compound	symmetry	functional	result
K$_{3}$V(O$_{2}$)$_{4}$	I$\bar{4}$2m	DFT (r2SCAN)	dE_g/dP 3.1 meV/GPa; calculated volumetric deformation potential of the energy gap -0.12 eV; calculated dE_g^dir/d ln V -0.44 eV; bulk modulus of elasticity 39.1 GPa
GdNi$_{2}$P$_{2}$ (gadolinium nickel phosphide)	I4/mmm	DFT (r2SCAN)	ε$_{2}$ at 3 eV excluding the intraband (Drude) term 11; ε$_{2}$ at 5 eV excluding the intraband (Drude) term 7.9
intermetallic CoRu$_{2}$Ir$_{3}$	P2$_{1}$/m	DFT (r2SCAN)	magnitude of the Co spin magnetic moment with spin-orbit coupling 1.69 μ_B
BaSn$_{2}$Ge$_{2}$ (barium tin germanide)	I4/mmm	DFT (r2SCAN)	plasma frequency 4.84 eV; root-mean-square Fermi velocity 8.58 ×10⁵ m/s; ρλ 19.3 ×10⁻¹⁶ Ω m²; plasma frequency along the direction where it is lowest 3.30 eV; maximum plasma frequency 5.46 eV; best-axis ρλ 16.0 ×10⁻¹⁶ Ω m²